DFT results

compound, case, functional, remark, result
single Y atom on suspended single-layer InSe with one V_Se in the top face, where it lands from below, r2SCAN+rVV10, this method missed its lab check, atom height above the monolayer mid-plane -4.12 angstrom
one C atom on free-standing monolayer h-BN with a Stone-Wales defect, "the relaxed defect's two sides differ, and one is called the upper, at the transition state for passing through", r2SCAN+rVV10, bonds of the sheet break open; the atom heals the defect, elevation above the sheet's mid-plane -1.19 angstrom; partial charge on C (Bader) -0.22 e; local magnetic moment of C (PAW sphere) 0.71 Bohr magnetons; d_min(guest C–sheet N) 1.34 angstrom; d_min(guest C–sheet B) 1.47 angstrom; maximum displacement magnitude u_max among sheet atoms 1.13 angstrom
Re single atom on a free-standing 1H-WS₂ monolayer with a single O-for-S substitution in the top S layer, where it lands from above, r2SCAN+rVV10, this method missed its lab check, atom height above the monolayer mid-plane 2.14 angstrom
"one Cd atom on suspended single-layer h-BN with a 21.8° tilt GB made of 5-7 rings, N-N bonded", where it lands from below, r2SCAN+rVV10, this method missed its lab check, atom height above the monolayer mid-plane -3.24 angstrom
one He atom interacting with a free-standing 1H-MoTe₂ monolayer containing one V_Te on its top face, in its physisorption well on the upper side, r2SCAN+rVV10, -, elevation above the sheet's mid-plane 4.34 angstrom; lateral distance from the defect center 0.05 angstrom; partial charge on He (Bader) -0.01 e; d_min(guest He–sheet Te) 4.14 angstrom; maximum displacement magnitude u_max among sheet atoms 0.00 angstrom; total spin magnetic moment 0.00 Bohr magnetons